First-principles data

compound & system & method & remark & result \\
\hline
gaseous TeMe(NHMe) & name: methyl(methylamido)tellurium & ωB97M-V//ωB97X-D3(BJ) & - & change in the cation's energy on relaxing from the neutral's geometry -0.63 eV \\
alpha-aluminium oxide & point defect Va_O, charge +1, spin 1/2, about C2 symmetry, nucleus: O with 4 Al at 1.87 to 1.96 Å, 3.25 Å from the atom with the most spin, mean of 2 alike & r²SCAN on HSE06 geometries & - & quadrupole coupling eQVzz/h of ¹⁷O 2.59 MHz; net spin on the atom (in its Voronoi cell) 0.039 electrons \\
ZrO₂:Be (Pca2₁, 3.12% cation-site substitution, 1.56% of O sites vacant for charge balance) & (001) thin film under -2% biaxial strain, one quasirandom Zr₃₁BeO₆₃ supercell & HSE06 on r²SCAN+rVV10 geometries & not checked against measurements & computed band gap (counting any defect levels) 5.19 eV \\
the reaction Mo((CH3)3CN)* + O* → Mo(CH3C(CH2)(CH3)N)* + OH* on Mo(111) & - & optB88-vdW//rev-vdW-DF2 & this method puts whole depositions too far uphill & reaction energy (each species adsorbed separately) 0.58 eV \\
β-trisilicon tetranitride & point defect Se_N, 2c Wyckoff site, 3 Si neighbors, mean distance 1.73 Å & r²SCAN with HSE06 band edges & a further charge may be stable; this method missed its lab check & highest stable charge 2 e; lowest stable charge -1 e \\
bare TiN(100) surface & surface Ti atom (bonded to 5 N, and to Cl of the adsorbate; 0.1 Å below the adsorbate-free surface's top heavy atom; one of 3 alike) beside intact adsorbed Si(nPr)Cl3, θ = 0.86 nm⁻² & r²SCAN on r²SCAN+rVV10 geometries & at best metastable, as a reacted form is lower; a bond of the surface opens & Bader charge of Ti (ground state) 1.84 e; Bader charge of Ti (with the core hole, counting its charge) 1.46 e; range of the initial-state Ti 2p3/2 shifts over the like atoms (highest less lowest) 0.06 eV \\
Gd-substituted GaN in the layered hexagonal phase, kept flat, with Gd at 16.7% cation-site occupancy & pinned to the wurtzite polymorph's (0001) surface mesh, biaxial in-plane strain of +3%, cation disorder from a single Ga₄₀Gd₈N₄₈ SQS & r²SCAN+rVV10 & not checked against measurements & lattice constant a 3.389 Å; lattice constant c 4.883 Å \\
reaction SiHCl* → SiCl* + H* on Si-terminated ZrSi2(021) (axes c < a < b) & - & optB88-vdW//rev-vdW-DF2 & the same calculation in rev-vdW-DF2 missed its lab check; the barrier may be too low, as DFT didn't follow the whole path & activation barrier from the adsorbed reactant 0.25 eV \\
the gas-phase dissociative ionization e⁻ + SiF2Cl → SiFCl⁺ + F + 2 e⁻ & - & B2GP-PLYP-D3(BJ)//ωB97X-D3(BJ) & not checked against measurements & thermochemical threshold energy at 0 K 14.59 eV \\
intermediate complex in the ligand exchange TiF₄ + AlCl₃ → TiClF₃ + AlCl₂F in the gas phase & singlet, with both the reactant and the product bonds & PW6B95-D3(BJ)//ωB97X-D3(BJ) & not checked against measurements & enthalpy at 298 K relative to the separated reactants -86.2 kJ/mol \\
O₂ molecule at an interstitial site in amorphous InGaZnO with an In:Ga:Zn ratio of 3:1:1 & in the configuration beside a void that for defect charge 0 is triplet-state O₂, one oxygen atom having a 2.59 Å bond to indium and the other no bond to a metal & r²SCAN & a learned potential made the glass; not checked against measurements, and a related check on crystals missed; one site in one model; in a larger cell the conduction band may take its electrons; includes a lasting rearrangement of the glass & transition level below conduction band (0/-2) 0.15 eV \\
W-decorated (101̄1)[12̄10] symmetric tilt grain boundary in hcp Ru & substitutional solute on the Ru site, 7.6 atoms nm⁻² & PBEsol + Landauer transport & the same calculation in r2SCAN missed its lab check on pure metals' clean boundaries; may not be converged & specific resistance added to the clean boundary's 0.204 fΩ m²; specific resistance 0.488 fΩ m²; mean electron reflection probability 44.1 %; Landauer conductance per area 0.9041 ×10¹⁵ S/m² \\
SiCl₃I(ads) on Mo₃Si(110) with Si termination & - & rev-vdW-DF2 & an adsorbed state has a lower form, perhaps behind a barrier & zero-point energy change on adsorption 0.01 eV; net Bader charge on the adsorbate -0.03 e; work function change on adsorption (one adsorbate per 1.35 nm²) -0.31 eV; highest harmonic wavenumber of the adsorbate 571 cm-1 \\
α-cristobalite SiO2(101) with 4.9 single silanols per nm² & etch step (*O)3Si(CF3) + HF(g) + H2O(g) → (*O)2SiF(CF3) + *OH + H2O(g) (HF breaking the Si-O back bond, with H2O as the proton's relay), 1.63 nm² cell & r²SCAN+rVV10 & - & computed gap of the thin slab with its surface states (before the step) 6.75 eV; computed gap of the thin slab with its surface states (after the step, with any gaseous product gone) 6.45 eV \\
amorphous phase of In-Ga-Zn-O with 1:4:1 cation stoichiometry & Ga atom (with a share of the trapped electrons; neighbours O at 1.90, 1.91 and 1.98 Å; nearest metal Ga at 2.67 Å; 1.31 Å from the defect) at an O vacancy (charge 0; the missing O was bonded to 1 In and 2 Ga; nearest metals Ga at 1.3 Å, Ga at 1.7 Å, In at 2.5 Å, Ga at 3.1 Å and Ga at 3.4 Å) & LAK ΔSCF on r²SCAN geometries & not checked against measurements; a learned potential made the glass & core-level Ga 2p binding-energy shift (relative to its element's mean in the defect-free film) -0.04 eV \\
[MoOCl₂(OH)₂(H₂O)]⁻ in aqueous solution & doublet state, octahedral geometry & B3LYP-D4/C-PCM with 12 explicit outer waters & - & mean bond length from Mo to Cl 2.474 Å; mean bond length from Mo to oxo 1.684 Å; mean bond length from Mo to hydroxide 1.943 Å; mean bond length from Mo to water 2.467 Å; number of hydrogen bonds donated to the outer waters 3; number of hydrogen bonds accepted from the outer waters 5 \\
amorphous InGaZnO4 of low density (5.24 g/cm³) & O atom (bonded to 2 In, 1 Ga and 1 Zn; 2.76 Å from the defect) at interstitial H (charge +1; as a hydroxyl; nearest metals In at 2.4 Å, In at 2.6 Å, Ga at 2.9 Å, Ga at 3.0 Å and Zn at 3.2 Å) & HSE06 on r²SCAN geometries & such values missed their lab check; a learned potential made the glass & quadrupole coupling C_Q of ¹⁷O -4.16 MHz \\
clean Ge(001)-2×1 & reaction SiHCl3(g) → SiHCl2* + Cl* (dissociative adsorption; the two halves go to the two atoms of one dimer) at whichever two nearby dimer atoms give the lowest path (bare Ge and bare Ge), 2.56 nm² cell & r²SCAN+rVV10 & this method missed its lab check on barriers & activation barrier (from the adsorbed state) 0.37 eV; transition-state energy (relative to the separated reactants) -0.05 eV; reverse barrier 1.58 eV; overall barrier (largest rise from any state to a later one) 0.37 eV \\
the reaction H2O* + F* → HF* + OH* on W(110) & - & harmonic transition-state theory on r²SCAN+rVV10//rev-vdW-DF2 & the same calculation in rev-vdW-DF2 missed its lab check on barriers & log10 of the backward rate constant in s⁻¹ (300 °C, per site at unit coverages) 10.9 \\
a free-standing (101) film of 8 cation layers cut from non-polar orthorhombic (Pbcn) HfO2 & indexed on a 4.9 × 5.7 × 5.2 Å cell, with 3 H2O taken up on each face per 41 Å² cell & r²SCAN on r²SCAN+rVV10 geometries & not checked against measurements & energy relative to the bulk monoclinic (P21/c) phase and free H2O at 0 K 54.8 meV per cation; energy of the crystal that it was cut from relative to the bulk monoclinic (P21/c) phase 92.7 meV per cation \\
dissociation of FeI(CO)₄⁻ into Fe(CO)₄ and I⁻ in the gas phase & - & ωB97M-V//ωB97X-D3(BJ) & not checked against measurements; the double hybrid and the other functionals disagree; a ground state's spin is unsure & dissociation energy at 0 K 1.66 eV \\
Mn on Zr's site in free-standing monolayer 1T-ZrS2 & - & HSE & a hybrid suits the metal reservoir poorly; not checked against measurements & formation energy when neutral (from α-Mn and hcp Zr) 3.89 eV \\
Ga–As bond scission in Ga(OH)₂(H₂O)-AsH₂, a molecular model of GaAs, via acidic hydrolysis with H₃O⁺ in water & 3 more waters included explicitly, 1 mol dm⁻³ etchant, proceeds by hydrolysis & ωB97M-V/SMD//B3LYP-D4 & this method missed its lab check; includes the metal's uptake of water; the metal may hold too few waters & electronic energy of the reactant complex relative to the separated reactants -92.3 kJ/mol; electronic energy of the first transition state relative to the separated reactants (H transfer) -4.7 kJ/mol; electronic energy of the intermediate relative to the separated reactants (with the bond whole and no new group other than water on the metal) -53.7 kJ/mol; electronic energy of the second transition state relative to the separated reactants (Ga-As breaks) -57.0 kJ/mol; electronic energy of the product complex relative to the separated reactants -57.3 kJ/mol \\
reaction Ni(iPr-amd)* → Ni* + iPr-amd* on Al/Ni-terminated NiAl(110) & iPr-amd: N,N'-diisopropylacetamidinate & rev-vdW-DF2 & this method puts whole depositions too far uphill & reaction energy (each species adsorbed separately) 0.26 eV \\
H-covered Si(001)-(2×1) with rebonded SB step edges, apart from the reacting sites & reaction H2O(g) → OH* + H* (dissociative adsorption) at the two atoms of the upper terrace's last dimer (bare Si and bare Si), surface supercell of 4.73 nm² & HSE06-D3(BJ)//r²SCAN+rVV10 with a ωB97M-V cluster correction & r2SCAN+rVV10 missed its lab check on barriers & activation barrier (from the adsorbed state) 0.29 eV; transition-state energy (relative to the separated reactants) -0.43 eV; reverse barrier 2.36 eV \\
CaTiO₃ (perovskite, 8 f.u. cell, 1 Ta in place of Ti, 1 N in place of O) & most favorable arrangement found, P1 symmetry, no external stress & HSE06 on r²SCAN+rVV10 geometries & not checked against measurements & computed band gap 3.32 eV \\
the gas-phase dissociation TaF(NH2) → TaF + NH2 & - & PBE0-D3(BJ)//ωB97X-D3(BJ) & not checked against measurements; a ground state's spin is unsure & bond dissociation energy at 0 K 4.54 eV \\
Ca-Hf co-doped wurtzite AlN with 8.33% Ca and 8.33% Hf on the cation sites & (0001) film, +1% epitaxial strain, one Al₄₀Ca₄Hf₄N₄₈ SQS supercell, single-domain state & GGA-PBEsol & not checked against measurements & piezoelectric constant e33 2.10 C/m²; piezoelectric constant e31 -0.64 C/m²; piezoelectric constant e15 -0.29 C/m²; piezoelectric constant e31,f of a clamped film -1.63 C/m² \\
P21/c HfO₂ with 6.25% Y on the cation sublattice, 1.56% compensating vacancies on the O sublattice and sequential dopant filling of adjacent (010) cation planes (indexed in the polar cell) & Hf₃₀Y₂O₆₃ cell at its equilibrium lattice parameters & HSE06 on r²SCAN+rVV10 geometries & not checked against measurements & energy relative to the polar Pca21 phase -62.6 meV per formula unit \\
amorphous In-Ga-Zn oxide (In:Ga:Zn = 1:1:2) & O atom (bonded to 1 In, 1 Ga and 2 Zn; 3.81 Å from the defect) at an O vacancy holding one H (charge +1; as H on metal; the missing O was bonded to 1 In and 3 Zn; nearest metals Zn at 1.8 Å, In at 2.1 Å, Zn at 2.3 Å, Zn at 2.5 Å and Zn at 3.6 Å) & LAK on r²SCAN geometries & such values missed their lab check; a learned potential made the glass; the sign means little, as η is near 1 & quadrupole coupling C_Q of ¹⁷O 1.89 MHz \\
addition channel of the gas-phase MoO₂Br₂ + NH₃ reaction leading to MoO(NH₂)(OH)Br₂ & - & ωB97X-D3(BJ) & - & Hirshfeld charge on the Mo in the product 0.84 e \\
gaseous B(GeH3)Cl & name: chloro(germyl)boron & ωB97M-V//ωB97X-D3(BJ) & not checked against measurements & adiabatic ionization energy 6.69 eV \\